First-principles data

O vacancy in amorphous In–Ga–Zn–O with a cation ratio In:Ga:Zn of 1:1:4, simulation cell of 156 atoms, sample ID 6, Fermi level at the conduction band bottom, energies vs. ½O2 / HISS (remark: a learned potential made the glass; not checked against measurements; corrected for the glass's own relaxation) / formation plus migration energy for long-range diffusion, from the lowest-energy site, charge state +2 4.87 eV
oxygen vacancy (V_O) in amorphous indium gallium oxide with In:Ga = 3:1, simulation cell of 180 atoms, sample ID 4, Fermi level at the conduction band bottom, energies vs. ½O2 / HSE06 (relaxed in HSE06) (remark: a learned potential made the glass; not checked against measurements; the highest saddle's energy is only estimated; corrected for the glass's own relaxation; a lower path may be missing) / formation plus migration energy for long-range diffusion, from the lowest-energy site, charge state +2 2.41 eV
oxygen vacancy (V_O) in amorphous gallium zinc oxide with Ga:Zn = 1:1, mean over samples, E_F = E_c, versus ½O2 / DD-PBE0 (remark: a learned potential made the glass; not checked against measurements) / formation plus migration energy for long-range diffusion, from the lowest-energy site, charge state +2 6.07 eV
H_i defect in amorphous Ga-Zn oxide, cation ratio Ga:Zn = 1:2, simulation cell of 156 atoms, sample ID 4, Fermi level at the conduction band bottom, energies vs. ½H2 / HISS (remark: a learned potential made the glass; the activation energy is too high, to judge by measurements) / formation plus migration energy for long-range diffusion, from the lowest-energy site, charge state +1 1.11 eV
an O vacancy in amorphous In-Zn oxide (In:Zn = 1:5), 150-atom sample no. 6, Fermi level at the conduction band minimum, against ½O2 / HISS (remark: a learned potential made the glass; not checked against measurements) / formation plus migration energy for long-range diffusion, from the lowest-energy site, charge state +2 4.22 eV
H_i defect in amorphous Ga-Zn oxide, cation ratio Ga:Zn = 1:5, simulation cell of 150 atoms, sample ID 1, Fermi level at the conduction band bottom, energies vs. ½H2 / hybrid DFT (HSE06) (remark: a learned potential made the glass; the activation energy is too high, to judge by measurements) / formation plus migration energy for long-range diffusion, from the lowest-energy site, charge state +1 0.55 eV
H_i defect in amorphous In-Zn oxide, cation ratio In:Zn = 2:1, simulation cell of 168 atoms, sample ID 1, Fermi level at the conduction band bottom, energies vs. ½H2 / DD-PBE0 (remark: a learned potential made the glass; the activation energy is too high, to judge by measurements) / formation plus migration energy for long-range diffusion, from the lowest-energy site, charge state +1 0.15 eV
interstitial H in amorphous InGaZnO4 (cooled at 270 K/ps), 168-atom sample no. 8, Fermi level at the conduction band minimum, against ½H2 / DFT (r2SCAN) (remark: a learned potential made the glass; the activation energy is too high, to judge by measurements) / formation plus migration energy for long-range diffusion, from the lowest-energy site, charge state +1 0.01 eV